DFT results

Formula, Space group, System, Method, Remark, Result
InGa4As2Sb3, R3m, "P substituting for Sb (site 3 of 3), 1 in 9", r²SCAN, -, density of states within about 0.4 eV of the Fermi level 0.031 states/eV per atom
Fe4Co2PtNi, P4/mmm, -, r²SCAN, -, density of states within about 0.4 eV of the Fermi level 0.796 states/eV per atom; spin polarisation near the Fermi level -67.24 %; largest spin moment on one atom 2.918 μB
Hf₃Co₂Ni₄Si₆, C2/m, -, r²SCAN, -, density of states within about 0.4 eV of the Fermi level 0.396 states/eV per atom; spin polarisation near the Fermi level -6.76 %; largest spin moment on one atom 1.014 μB
MgCo₆GaC₂, Fm3̄m, "neutral Co-on-Mg antisite (Co(Mg)), cell size N_atoms = 40", LDA, -, density of states within about 0.4 eV of the Fermi level 0.944 states/eV per atom; spin polarisation near the Fermi level -19.73 %; largest spin moment on one atom 2.101 μB
NiAsO2, P1, "neutral O vacancy (site 2 of 4), 32-atom cell", PBEsol, "not the ground state; doubtful: the moment doesn't fit the electron count, so bands are partly filled on this k-mesh", density of states within about 0.4 eV of the Fermi level 0.365 states/eV per atom; spin polarisation near the Fermi level -11.35 %; net spin moment of the cell 2.603 μB; largest spin moment on one atom 1.194 μB
MgSc2In, Cmcm, "Pb substituting for In, 1 in 12", HSE06, -, density of states within about 0.4 eV of the Fermi level 0.540 states/eV per atom
Pt₄Cd₃Al, Fmmm, -, LDA, -, density of states within about 0.4 eV of the Fermi level 0.261 states/eV per atom
Ga3AlN2As2, Pm, "neutral Al-on-As antisite (next to 1 Al and 3 Ga), 32-atom cell", rMS-RPBEl, -, density of states within about 0.4 eV of the Fermi level 0.125 states/eV per atom
MoSi2-type Ti₂Pd, I4/mmm, "Zr-for-Ti substitution (Zr(Ti)), on 1 of 18 sublattice sites", HSE12s, -, density of states within about 0.4 eV of the Fermi level 0.546 states/eV per atom
Sr₂RuGa, R3m, "Al-for-Ga substitution (Al(Ga)), with 14.3% aluminum", AM05, -, density of states within about 0.4 eV of the Fermi level 0.693 states/eV per atom
W2RuAl5, P4/mmm, -, MS1, -, density of states within about 0.4 eV of the Fermi level 0.560 states/eV per atom
Ca₃Pd₂Ag₇, R3̄m, "Co-for-Pd substitution (Co(Pd)), with 25% cobalt", WC, -, density of states within about 0.4 eV of the Fermi level 0.552 states/eV per atom; spin polarisation near the Fermi level -25.64 %; net spin moment of the cell 1.52 μB; largest spin moment on one atom 1.643 μB
ZrTiSn2S8, P2/m, "Br substituting for S (next to 2 Sn and 1 Ti), 1 in 16", vdW-DF, -, density of states within about 0.4 eV of the Fermi level 0.165 states/eV per atom
Ni₈In₂P, P4/mmm, "Te-for-P substitution (Te(P)), on 1 of 4 sublattice sites", r2SCAN+SOC, -, density of states within about 0.4 eV of the Fermi level 0.783 states/eV per atom
Ta₁₅BiGa₈C₈, P3m1, -, LDA, -, density of states within about 0.4 eV of the Fermi level 0.362 states/eV per atom
LaPd2Al4Si, P4/nmm, "Au substituting for Pd (5-fold site), 1 in 8", PBEsol, -, density of states within about 0.4 eV of the Fermi level 0.351 states/eV per atom
ZrMo3S5Te3, P3m1, "neutral Te-on-S antisite (site 2 of 5), 36-atom cell", r2SCAN+D3(BJ), -, density of states within about 0.4 eV of the Fermi level 0.185 states/eV per atom; spin polarisation near the Fermi level 29.89 %; largest spin moment on one atom 0.330 μB
Hf₂Fe₂IrRhAl₂, P4̄m2, -, PBEsol, -, density of states within about 0.4 eV of the Fermi level 0.261 states/eV per atom
Ti2MoC2Si, P-6m2, "B substituting for C (next to 3 Mo and 3 Ti), 1 in 16", r2SCAN+D3(BJ)-ATM, "doubtful: the cells may differ in a second way, such as a distortion that only some of them made, so their differences needn't come from the stated change", density of states within about 0.4 eV of the Fermi level 0.375 states/eV per atom
Y₄AuAg₃, P4/mmm, "neutral Y-on-Au antisite (Y(Au)), cell size N_atoms = 32", PBEsol, -, density of states within about 0.4 eV of the Fermi level 0.965 states/eV per atom
Ca2Au3Bi, P6/mmm, "Sr substituting for Ca (next to 12 Au and 2 Ca), 1 in 12", PBEsol, doubtful, density of states within about 0.4 eV of the Fermi level 0.360 states/eV per atom
Sc₂Ni₁₂P₇, P6̄, "neutral P-on-Sc antisite (P(Sc)) (15-fold site), cell size N_atoms = 42", HISS, -, density of states within about 0.4 eV of the Fermi level 0.318 states/eV per atom
RhPt₄Cu₇, P3̄m1, -, rSCAN, -, density of states within about 0.4 eV of the Fermi level 0.517 states/eV per atom
Nb₃Te₂, I4/mmm, "P-for-Te substitution (P(Te)), on 1 of 10 sublattice sites", BEEF-vdW, -, density of states within about 0.4 eV of the Fermi level 0.590 states/eV per atom
RuRhCo, P3m1, -, HSE06, -, density of states within about 0.4 eV of the Fermi level 0.727 states/eV per atom; spin polarisation near the Fermi level -10.30 %; largest spin moment on one atom 2.223 μB
HfZr₃Sn₂N₂, P3m1, "Ti-for-Zr substitution (Ti(Zr)) (site 1 of 3), on 1 of 12 sublattice sites", HSE12s, doubtful, density of states within about 0.4 eV of the Fermi level 0.421 states/eV per atom
Cr23C6-type Co₂₀Al₃B₆, -, "Se-for-B substitution (Se(B)), on 1 of 6 sublattice sites", HSE06, -, density of states within about 0.4 eV of the Fermi level 0.245 states/eV per atom; spin polarisation near the Fermi level -29.84 %; largest spin moment on one atom 1.947 μB
Mg4Pt2InAl, P-6m2, "Cd substituting for In, 1 in 4", TM, -, density of states within about 0.4 eV of the Fermi level 0.332 states/eV per atom
HfV₈Mo₃, P3m1, -, HISS, -, density of states within about 0.4 eV of the Fermi level 0.404 states/eV per atom
Pt₂Al₃, P3̄m1, "Ta-for-Pt substitution (Ta(Pt)), on 1 of 18 sublattice sites", OFR2, -, density of states within about 0.4 eV of the Fermi level 0.283 states/eV per atom
Ir2PdSn4, R-3m, -, PBEsol, -, density of states within about 0.4 eV of the Fermi level 0.424 states/eV per atom
TaW₃S₄Se₄, Cm, -, MS2, -, density of states within about 0.4 eV of the Fermi level 0.270 states/eV per atom